DFT (r2SCAN) gives Cu$_3$NiCoPt (space group Cm) a formation energy of 0.00 eV/atom.
PET-MAD-S 1.6+D3(BJ) (machine-learned potential) predicts that MgHg2Te3 (space group Imm2) has a formation energy of -0.48 eV/atom.
AM05 gives PtPdGe$_2$S$_8$ (space group C2/m) (remark: doubtful: it includes the strain energy of another functional's geometry) a formation energy of -0.29 eV/atom.
optB86b-vdW gives ordered Sn$_{0.6}$Si$_{0.4}$ (space group Imma) (remark: doubtful: it includes the strain energy of another functional's geometry) a formation energy of 0.15 eV/atom.
DFT (r2SCAN) predicts that Ti$_2$HfSi$_3$ (space group C2) has a formation energy of -0.80 eV/atom.
vdW-DF2 gives NbSn2PtS8 (space group P2/m) a formation energy of -0.57 eV/atom.
hybrid DFT (HSE06) gives MgZn3O4 (space group I4/mmm) a formation energy of -1.76 eV/atom.
PBEsol+D3 predicts that PBr$_5$ (space group Pbcm) (remark: doubtful: it includes the strain energy of another functional's geometry) has a formation energy of -0.60 eV/atom. In the lab, it shows a formation enthalpy of -64.5 kcal/mol (298 K).
DFT (r2SCAN) predicts that Cd$_6$S$_2$SeTe$_3$ (space group Cm) has a formation energy of -0.64 eV/atom.
DFT (r2SCAN) gives CuYSrSeTe$_2$ (space group Cmcm) a formation energy of -1.55 eV/atom.
DFT (r2SCAN) predicts that Ru2PtCuAl2 (space group P4/mmm, No. 123) has a formation energy of -0.46 eV/atom.
BEEF-vdW gives Au$_3$Pt (space group I4/mmm) (remark: doubtful: it includes the strain energy of another functional's geometry) a formation energy of 0.04 eV/atom.
hybrid DFT (HSE06) gives RuCo2Ni2 (space group C2/m) (remark: doubtful: it includes the strain energy of another functional's geometry) a formation energy of 0.04 eV/atom.
PET-OMat-S (machine-learned potential) predicts that HfTiNbMn3 (space group I4/mmm) has a formation energy of -0.19 eV/atom.
r2SCAN+rVV10 predicts that Al$_4$SrO$_7$ (space group C2/c) has a formation energy of -3.35 eV/atom.
DFT-LDA predicts that TiZrSi (space group P4/nmm) (remark: doubtful: it includes the strain energy of another functional's geometry) has a formation energy of -0.82 eV/atom.
DFT (PBEsol) gives La4Cs4Se3STe4 (space group R3m) a formation energy of -1.63 eV/atom.
vdW-DF gives In$_6$TiSc$_5$ (space group Immm) (remark: doubtful: it includes the strain energy of another functional's geometry) a formation energy of -0.29 eV/atom.
PET-OMat-S (machine-learned potential) gives TaCoNi (space group I4mm) a formation energy of -0.22 eV/atom.
r2SCAN+SOC gives Mg3Rh2Zn4 (space group C2/m) (remark: doubtful: it includes the strain energy of another functional's geometry) a formation energy of -0.35 eV/atom.
SevenNet-l3i5 (machine-learned potential) gives InAg$_2$Y$_3$ (space group P4/mmm) a formation energy of -0.40 eV/atom.
DFT (r2SCAN) predicts that InNiSr (space group Pnma) has a formation energy of -0.26 eV/atom.
r2SCAN-L gives Pd$_3$Mo$_2$ (space group I4/mmm) (remark: doubtful: it includes the strain energy of another functional's geometry) a formation energy of -0.01 eV/atom.
BEEF-vdW gives Cu$_4$Au (space group Immm) (remark: doubtful: it includes the strain energy of another functional's geometry) a formation energy of 0.02 eV/atom.
r2SCAN+D3(BJ) gives a two-dimensional (2D) nanosheet of ordered CuS$_{0.5}$Te$_{0.5}$ (space group P4mm) (1 layer) a formation energy of -0.01 eV/atom.
DFT (r2SCAN) gives Ti$_8$SiGeC$_4$S$_2$ (space group Imm2) a formation energy of -1.17 eV/atom.
r2SCAN+rVV10 gives TiVCoAl (space group F-43m) a formation energy of -0.42 eV/atom.
DFT-LDA gives a two-dimensional (2D) nanosheet of ordered MoSe$_{1.8}$Te$_{0.2}$ (space group Cm) (1 layer) (remark: doubtful: it includes the strain energy of another functional's geometry) a formation energy of -0.57 eV/atom.
hybrid DFT (HSE06) predicts that V2W (space group Fd-3m) has a formation energy of -0.09 eV/atom.
SCAN+rVV10 predicts that CoW$_2$ (space group I4/mcm) (remark: doubtful: it includes the strain energy of another functional's geometry) has a formation energy of 0.08 eV/atom.
PET-OMat-S (machine-learned potential) predicts that Co$_3$Ir$_6$Sc$_2$Zr (space group C2/m) has a formation energy of -0.48 eV/atom.
OFR2 gives NbTa$_2$AsP$_2$ (space group Amm2) (remark: doubtful: it includes the strain energy of another functional's geometry) a formation energy of -0.87 eV/atom.